Simulation summary

Mg2La3In4 in C2/m, (110) surface, 9.0 Å film | v2-sregTM | E_vac − EF: 3.27 eV